Simulation summary

ordered Zn2SnTe0.5Se2.5 [C2/m, #12] was studied in r²SCAN, where its mass per unit volume equals 6.347 g/cc, its mean NN distance equals 2.712 Å, its lattice parameter a equals 20.76 Å, its lattice parameter b equals 3.970 Å, its cell parameter along the c axis equals 6.870 Å and its ∠(a, c) of the conventional cell equals 109.3 deg. Within PBEsol, ordered LiAlS0.5Se1.5 [C2, #5] is found to have a static dielectric constant κ of 7. L12 Pt3Al was studied in CHGNet 0.3.0 (machine-learned potential), where its average volume per atom equals 15 Å^3/atom. TaRuCu4 [F-43m, #216] was studied in r²SCAN, where its enthalpy of formation equals 0.0 eV/atom. Na4BaP2 [R-3m] was studied in PBEsol, where its calculated Eg equals 0.9 eV. MgHg2TeSSe [P2_1, #4] was studied in r²SCAN, where its average volume per atom equals 29 Å^3/atom. Within r²SCAN, Si2CGe [P-4m2, #115] (-0.5% strain applied along the [100] axis) (remark: doubtful: the gap is so narrow that the bands may be crossed or inverted) is found to have a calculated Eg of 0.0 eV. BaPdS2O6 [C2/c] was studied in PBEsol, where its average volume per atom equals 16 Å^3/atom. Pd2Tl3 [P-3m1, #164] (-2.4% biaxial (10-10) strain at constant perpendicular cell length) was studied in r2SCAN+SOC, where its N(E) within ~0.2 eV of EF equals 0.269 states/eV per atom. Within PBEsol, ordered Cd0.25Zn0.75O [P-4m2, #115] is found to have a G_VRH of 30.80 GPa, a polycrystalline Young's modulus (Hill) of 85.82 GPa, a single-crystal elastic constant C11 of 192.4 GPa, a single-crystal elastic constant C12 of 82.04 GPa and a single-crystal elastic constant C13 of 124.2 GPa. CaLa2Zn3 [P4/mmm, #123] was studied in PBEsol, where its bulk elastic modulus equals 45 GPa. Within r²SCAN, Cs2ZnF5 [P4/mmm, #123] (+2% biaxial (001) strain at constant perpendicular cell length) is found to have a strain-induced change in total energy of 2.370 meV atom⁻¹ and a half-trace of the in-plane stress tensor (compression negative) of 0.819 GPa. Within PBEsol, TaSbV2O10 [Amm2, #38] is found to have a directional harmonic mean hole mass ⟨1/mh*⟩⁻¹ of 1.843 m0. CaAg5Mg [I-4m2] was studied in PBEsol, where its average volume per atom equals 19 Å^3/atom. Within r2SCAN+rVV10, 15R-SiC [R3m, #160] (-1.6% strain applied along the [11-20] axis) is found to have a calculated Eg of 2.1 eV. Measurements on unstrained SiC (15R, R3m) find a band gap of 3.0 eV (indirect). Within PBEsol, CaFeRuGe2 [I-4m2, #119] is found to have a bulk elastic modulus of 112 GPa.